Computed values

PbHF₅ [C2/c, #15] by r2SCAN+rVV10 => 6s orbital population per Pb atom (occupied states) 0.8, centroid of the occupied Pb 6s PDOS (E_VBM = 0) -5.99 eV, 6p orbital population per Pb atom (occupied states) 0.6, centroid of the occupied Pb 6p PDOS (E_VBM = 0) -2.73 eV, 1s orbital population per H atom (occupied states) 0.3, centroid of the occupied H 1s PDOS (E_VBM = 0) -5.50 eV
ZrHfCSe [P3̄m1, #164] by r2SCAN meta-GGA => DOS-weighted average of E − E_F over occupied Se 4p states -4.93 eV
BeP [C2/m, #12] by r2SCAN meta-GGA => valence-band separation E_v1 − E_v2 0.44 eV
SnPtPdBa [R3m, #160] by r2SCAN meta-GGA => plasma frequency 5.48 eV, v_F,rms 7.49 ×10⁵ m/s, resistivity–mean free path product (ρλ) 13.3 ×10⁻¹⁶ Ω m², minimum plasma frequency 1.72 eV, ω_p,max 6.60 eV, resistivity scaling figure of merit ρλ for the best axis 9.27 ×10⁻¹⁶ Ω m²